Q: What does BEEF-vdW give for Ti4Ru in No. 166?
A: The density of states within about 0.2 eV of the Fermi level is 1.087 states/eV per atom.

Task: estimate the r2SCAN meta-GGA result for α-copper indium diselenide.
Answer: lattice constant a 5.804 Å, lattice constant c 11.67 Å, density 5.681 g/cm³, mean distance to the nearest neighbour 2.472 Å, shortest distance from Cu to its first shell of neighbours 2.423 Å and longest distance from Cu to its first shell of neighbours 2.423 Å
In experiments on it, a = 5.785, c = 11.56 Å (chalcopyrite, 298 K) and the density is 5.77 g/cm³ (chalcopyrite).

Task: estimate the HSE06 hybrid DFT result for Mg2CuInSe4 in P1 (Cm order with 46% unlike pairs).
Answer: calculated band gap 1.0 eV

Task: estimate the r2SCAN meta-GGA result for zinc selenide in No. 194 (remark: doubtful: it includes the strain energy of another functional's geometry).
Answer: energy relative to the R-3m structure 194.4 meV/atom

Task: estimate the HSE06 hybrid DFT result for Sn3Ge2Si7 in No. 156 ((11-20) in-plane biaxial strain of +2%).
Answer: calculated smallest direct gap 0.503 eV

Q: What does DFT (PBEsol) give for Rb2PdO2 in Immm?
A: The mean electron effective mass is 1.84 electron masses.

Task: estimate the HSE06 hybrid DFT result for YPd2Ge2 in No. 139.
Answer: density of states within about 0.2 eV of the Fermi level 0.370 states/eV per atom

Task: estimate the DFT (PBEsol) result for RbPbBi in No. 186 (keeping the RbSnBi lattice).
Answer: bulk modulus 22 GPa

Q: What does PET-OMat-S (machine-learned potential) give for Ti8N in No. 136 (remark: without LO-TO splitting)?
A: The highest zone-center phonon frequency is 600 cm⁻¹.

Task: estimate the rev-vdW-DF2 result for TaW3Se6Te2 in P-6m2.
Answer: volume 22 Å³ per atom

Q: What does HSE06 hybrid DFT give for Y3C2 in No. 166?
A: The density of states within about 0.2 eV of the Fermi level is 0.199 states/eV per atom, the shear modulus (Hill average) is 18.91 GPa, the Young's modulus (Hill average) is 51.09 GPa, the elastic constant C11 is 170.1 GPa, the elastic constant C12 is 47.89 GPa and the elastic constant C13 is 10.45 GPa.

Q: What does r2SCAN meta-GGA give for V3Ni2GeSi4 in No. 38?
A: The formation energy is -0.3 eV per atom.